First-principles data

The titanium-fluorine pair (Ti$_{Si}$–F$_{i}$) in 4H-silicon carbide (4H polytype, charge 0, spin 1/2, on the quasi-cubic site of Si, about Cs symmetry, nucleus: C with 4 Si at 1.88 to 1.90 Å, 5.05 Å from the atom with the most spin) was studied in HSE06 (remark: this charge is never the stable one), where its isotropic ¹³C hyperfine coupling a equals 11.5 MHz, its axial ¹³C hyperfine coupling b (A∥ = a + 2b) equals 0.87 MHz, its net spin on the atom (in its Voronoi cell) equals 0.009 electrons, its net s spin on the atom (in its PAW sphere) equals 0.002 electrons and its net p spin on the atom (in its PAW sphere) equals 0.004 electrons. An O atom (of a hydroxyl; neighbours Ga at 1.88 Å (which has 4 O), In at 2.15 Å (6 O); H at 0.988 Å; 0.99 Å from the defect) at interstitial H (charge +1; as a hydroxyl; nearest metals Ga at 2.4 Å, In at 2.5 Å, Ga at 2.5 Å, Ga at 2.8 Å and Ga at 3.0 Å) in amorphous oxide with a metal composition of In:Ga:Zn = 2:3:1 was studied in LAK on r²SCAN geometries (remark: such values missed their lab check; a learned potential made the glass; includes a lasting rearrangement of the glass; the sign means little, as η is near 1), where its quadrupole coupling C_Q of ¹⁷O equals -5.51 MHz and its field-gradient asymmetry η equals 0.86. Within r²SCAN+rVV10, ferroelectric orthorhombic (Pca2_1) Hf$_{0.5}$Zr$_{0.5}$O$_2$(111) sandwiched between short-circuited Pt(111) electrodes (6 cation planes thick, ordered alloy, fcc Pt strained to fit the film, abrupt single-domain model, polarization counted from cubic fluorite, with 1 O added for each outermost cation at its top interface, polarized away from the top interface) (remark: not checked against measurements) is found to have a mean out-of-plane polar cation-anion offset in the bulk of 0.17 Å. Within r2SCAN, the nitrogen-vacancy pair (N$_{O}$–Vac$_{Sc}$) in cubic scandia (+2 charge state, on the scandium site with 6 oxygen neighbors between 2.08 and 2.16 Å) is found to have a Bader charge of Sc (mean over 2 atoms 3.1 Å from the defect's centre) of 2.02 e, a Bader charge of O (one atom 3.2 Å from the defect's centre) of -1.30 e, a Bader charge of O (one atom 3.3 Å from the defect's centre) of -1.40 e, a Bader charge of O (one atom 3.4 Å from the defect's centre) of -1.40 e, a Bader charge of Sc (one atom 3.5 Å from the defect's centre) of 2.06 e and a Bader charge of Sc (one atom 3.6 Å from the defect's centre) of 2.06 e. Within r2SCAN, Cu substituting for Mo at the coincidence interface of tetragonal MoSi$_2$(110) with Si-terminated 3C-SiC(111) (most favorable segregation site, 1 solute per 0.71 nm², supercell with 4:9 surface cells, rotation angle 0.1°, in-plane strains in SiC of -2% and -2.3%) (remark: an idealized interface, with no sites tried inside the SiC) is found to have a shortest Cu-Si distance from the solute of 2.39 Å, a shortest Cu-Mo distance from the solute of 2.95 Å, a Bader charge of the Cu solute of -0.16 e and a Voronoi volume of the Cu solute of 14.6 Å³. Pt(MeCp)Me3 on bare Ti(0001) (adsorbed as the whole molecule, 0.84 per square nanometre) was studied in rev-vdW-DF2 (remark: the same calculation in r2SCAN+rVV10 missed its lab check; the program warned about an electronic state; partly dissociated, with a bond stretched by over 18%; at best metastable, as a reacted form is lower in r2SCAN+rVV10), where its adsorption energy (negative if bound) equals -3.71 eV. Within PBEsol ΔSCF on r²SCAN+rVV10 geometries, a Cl atom (in ClMoO2; bonded to Mo) of the adsorbed product of the step MoO2Cl2 → MoO2Cl* + Cl* on bare Ni(111) slab (θ = 1.20 nm⁻²) (remark: its lab check passed, but had no case like this; the product may have lower forms) is found to have a core-level Cl 2p3/2 binding energy (from the Fermi level, calibrated to one measured line) of 198.44 eV. Within PBE0-D3(BJ)/SMD//B3LYP-D4, Si nitride Si-N bond cleavage by HF$_2$⁻ (SiF$_3$-NHSiH$_3$ cluster, aqueous phase) (with 1 more explicit water and 1 M etchant, adduct-forming associative path) (remark: this method missed its lab check; the vibrations don't confirm a saddle; with so few waters the separated reactants lie too high, so the etchant seems too reactive) is found to have a Gibbs energy of the first transition state relative to the separated reactants (Si-F forms, 25 °C) of 24.6 kJ/mol. Within r2SCAN, the defect complex of Si_Al with off-centre O_Ni in cubic nickel monoaluminide [Pm-3m] (CsCl-type structure, 108-site supercell, pair separation 4.56 Å, lattice-site separation 4.75 Å, no shared host neighbors, O coordinated by 4 Al and 1 Ni) is found to have a change in the relaxation volume on pairing of 0.2 Å³, a largest displacement of a host atom of 0.30 Å, a Bader charge of Si of 0.19 e, a shortest Si-Ni distance of 2.39 Å, a displacement of Si off the lattice site of 0.02 Å and a Bader charge of O of -1.72 e. Within ωB97X-D3(BJ), the gas-phase ligand exchange TaH3Cp2 + Al(CH3)3 → TaH2(CH3)Cp2 + AlH(CH3)2 is found to have a Ta-H distance (reacting bond in the first reactant) of 1.77 Å, a Ta-H Mayer bond order (reacting bond in the first reactant) of 0.92, a Hirshfeld charge on the Ta in the first reactant of 0.25 e, a Al-C distance (reacting bond in the second reactant) of 1.96 Å, a Al-C Mayer bond order (reacting bond in the second reactant) of 1.05 and a Hirshfeld charge on the Al in the second reactant of 0.59 e. Within r²SCAN+rVV10, a surface Hf atom (bonded to 4 O, and to N of the adsorbate; 1.0 Å below the adsorbate-free surface's top heavy atom) beside reacted SiH(NMe2)3 (split into C4H13N2Si (on Hf and O) and C2H6N (on Hf)) on clean m-HfO$_2$(001) (θ = 0.95 nm⁻²) (remark: the surface is metastable, as it has a lower form; other products may be lower) is found to have a shortest bond length Hf-O of 1.99 Å, a longest bond length Hf-O of 2.26 Å and a bond length Hf-N (to the adsorbate) of 2.03 Å. Within PBEsol, the band of the umbrella of CH3 bonded to Ru and Si (2 modes per cell) at the reacting site before the step SiMe3* → SiMe2* + Me* (earlier: SiMe3(NMe2) dissociates at its bond to NMe2) on bare ruthenium (0001) substrate (1.0 nm² per periodic cell) (remark: such values missed their lab check in r2SCAN+rVV10) is found to have a harmonic wavenumber (intensity-weighted mean) of 1265 cm-1. Within r²SCAN+rVV10, one Ar atom on free-standing monolayer 1H-MoSe$_2$ with O in place of one Se of the upper face (physisorbed above the sheet, at its energy minimum) is found to have a net spin moment of 0.00 μB. Within DD-PBE0 on HSE06 geometries, F on O's site next to F on O's site in alpha-Al2O3 [R-3c] (charge -1, spin 1/2, about C1 symmetry, nucleus: Al with 5 O at 1.84 to 2.06 Å, 2.61 Å from the atom with the most spin) (remark: this charge is never the stable one) is found to have a quadrupole coupling eQVzz/h of ²⁷Al of -8.95 MHz and a net spin on the atom (in its Voronoi cell) of 0.208 electrons. Within r²SCAN-D4/SMD//B3LYP-D4, water attack on Si(OH)$_3$-F with Si–F bond rupture in aqueous media (microsolvated by 2 additional waters, in pure water, associative channel) (remark: this method missed its lab check) is found to have a Gibbs energy barrier at 25 °C (largest rise from the reactants or any minimum reached first) of 66.4 kJ/mol and a log10 of the Eyring rate per bond in s⁻¹ (25 °C, in pure water) of 1.2. Within r2SCAN, interstitial H in amorphous In-Al oxide (In:Al = 2:1) (mean over sites) (remark: a learned potential made the glass; probably too shallow; leaves out levels buried in the valence band, so may be too shallow) is found to have a filled Kohn-Sham level of H relative to the conduction band minimum (charge -1) of -1.29 eV. the reaction ScCp2Cl* → ScCpCl* + (Cp)* on Al/Sc-terminated Al3Sc(111) precovered with 3.4 CH3CH(CH2)CH3 per nm² (slab cell with a surface area of 2.03 nm²) was studied in rev-vdW-DF2 (remark: this method missed its lab check on clean surfaces' barriers; DFT didn't follow the whole path), where its activation barrier from the adsorbed reactant equals 2.58 eV and its energy of the transition state relative to the gas-phase reactant equals 2.06 eV. Within rev-vdW-DF2, the band of the wag of NH2 bonded to Mo (mixed with the torsion of NH2 bonded to Mo; one mode per cell) at the reacting site after the step N-MoF5* + NH3 → N-MoF4(NH2)* + HF (earlier: MoF6 binds at N-H and loses F as HF; one surface proton had also moved) on β-Si$_3$N$_4$(0001) with NH$_2$ and NH coverages of 6.0 and 6.0 nm⁻² (1.5 nm² per periodic cell) (remark: not checked against measurements; the product may have lower forms) is found to have an infrared intensity (per cell, field normal to the surface) of 0.6 km/mol. Within HSE06-D3(BJ) on r²SCAN+rVV10 geometries, a bilayer of SnSSe (S-Sn-Se from the bottom) sliding from AbC AcB to AbC BaC stacking (site order: bottom to top, uppercase = anion) (remark: not checked against measurements) is found to have a change in the electrostatic potential step (vacuum above minus below) of -25.6 mV and a switchable 2D polarization (half the magnitude of the change in the vertical dipole per area) of 0.113 pC/m. Within r2SCAN, a Ga atom (bonded to 4 O; 2.65 Å from the defect) at interstitial H (charge -1; as a hydroxyl; nearest metals Ga at 2.3 Å, Ga at 2.5 Å, Ga at 2.5 Å, Ga at 2.6 Å and In at 3.0 Å) in amorphous oxide of In and Ga in the atomic ratio 1:2 (remark: not checked against measurements; a learned potential made the glass; metals trap two of the electrons, and in HSE06 such forms are almost never as stable as charge +1; includes a lasting rearrangement of the glass; without the cell's charged background, about 0.2 eV higher per unit of positive charge; with the core hole its sign may differ) is found to have an initial-state Ga 1s binding-energy shift (relative to its element's mean in the defect-free film) of -0.01 eV and an initial-state Ga 1s binding-energy shift (relative to the same atom without the defect) of 0.10 eV. Within HSE06-D3(BJ)//r²SCAN+rVV10, the ligand transfer O* + WOF4 → O-WOF3* + F*, which hands F to a top Mo atom (originally bonded to 6 O) on clean α-MoO$_3$(010) (1.29 nm² slab cell) (remark: not checked against measurements; a higher saddle may lie on the way; a lower path may exist; the slab may be too thin) is found to have an activation barrier (from the adsorbed state) of 1.25 eV, a transition-state energy (relative to the separated reactants) of 0.62 eV, a reverse barrier of 0.18 eV and an overall barrier (largest rise from any state to a later one) of 1.25 eV. Within B3LYP-D4/C-PCM, the fourth intermediate in the aqueous cleavage of the Si-N bond of Si(NH2)2F-N(SiH3)2 (a cluster model of silicon nitride) by HO2⁻ (keeping its O-O bond) (3 further explicit waters, etchant at 1 mol/L, associative path; at this point: adduct) is found to have a Si-N distance (bond to the leaving group) of 1.843 Å. the reaction Cu(acac)2(g) + H2(g) → Cu(s) + Hacac(g) + CH3CCH(g) + CH2CO(g) + H2O(g) (Hacac: acetylacetone (enol), acac: acetylacetonate) was studied in rev-vdW-DF2 (remark: this method missed its lab check, putting depositions too far uphill), where its electronic reaction energy equals 2.13 eV, its reaction free energy with each gas at 1 bar (200 °C) equals 0.30 eV, its reaction free energy with each gas at 1 bar (300 °C) equals -0.07 eV and its reaction free energy with each gas at 1 bar (400 °C) equals -0.43 eV. cubic In$_2$O$_3$ (space group Ia-3) in which H replaces 1.04% of the O atoms (4.8×10²⁰ cm⁻³) (periodically repeated neutral dopants, lattice constants fixed at the undoped r2SCAN values, no SOC) was studied in TASK on r²SCAN geometries (remark: not checked against measurements), where its shift of the valence band edge on doping (aligned at the host's cores) equals -0.011 eV, its spectral weight kept by the valence band edge equals 97 %, its share of the valence band edge on H equals 0.0 %, its shift of the conduction band edge on doping (aligned at the host's cores) equals 0.062 eV, its spectral weight kept by the conduction band edge equals 97 % and its share of the conduction band edge on H equals 1.0 %.